Calculated properties

Within DFT (LDA), GaClBrI (space group P21/m) (remark: without LO-TO splitting) is found to have an ω_max(Γ) of 398 1/cm.